First-principles data

compound & symmetry & system & theory & remark & result \\
\hline
cubic GaAs & No. 216 & B substituting for Ga at the Ga core of a 30° Shockley partial, Burgers vector 1/6⟨112⟩, line along ⟨110⟩, glide plane (111), core structure: glide set, with its core atoms paired along the line, one defect per 16.0 Å of line & HSE06 on r2SCAN geometries & not checked against measurements & equilibrium charge state q at the dislocation core for E$_{F}$ = E$_{VBM}$ + E$_{g}$/2 0.00 e; lowest-formation-energy charge state in the bulk crystal, E$_{F}$ at midgap 0.00 e \\
an extra Ni atom in amorphous Hf2Si2O5N2 & - & Fermi level at mid-gap & HSE06 on r2SCAN geometries & not checked against measurements; a learned potential made the glass & charge state with the lowest formation energy 1 e \\
added magnesium atom in amorphous silicon oxycarbide with 9% C and no H & - & E$_{F}$ = (E$_{VBM}$ + E$_{CBM}$)/2 & DD-PBE0 on r2SCAN geometries & not checked against measurements; the glass is a bond-switching model; no lower charge was tried & charge state with the lowest formation energy 2 e \\
Hf interstitial in a-HfO$_{2}$ & - & E$_{F}$ = (E$_{VBM}$ + E$_{CBM}$)/2 & PBEsol on r2SCAN geometries & not checked against measurements; a learned potential made the glass & charge state with the lowest formation energy 4 e \\
an extra Co atom in amorphous TeO2 & - & Fermi level at mid-gap & DD-PBE0 on r2SCAN geometries & not checked against measurements; a learned potential made the glass & charge state with the lowest formation energy 2 e \\
cubic SiC & No. 216 & S_C substitutional defect in the C core of a pure-edge Lomer dislocation, Burgers vector 1/2⟨110⟩, line along ⟨110⟩, glide plane (001), core structure: 5/7 ring, one defect per 12.3 Å of line & HSE06 on r2SCAN geometries & not checked against measurements; the crystal between the cell's cores is strongly sheared & equilibrium charge state q at the dislocation core for E$_{F}$ = E$_{VBM}$ + E$_{g}$/2 2 e; lowest-formation-energy charge state in the bulk crystal, E$_{F}$ at midgap 2 e; ε(+2/+1) − E$_{VBM}$,bulk at the core 1.98 eV; ε(+1/0) − E$_{VBM}$,bulk at the core 2.06 eV \\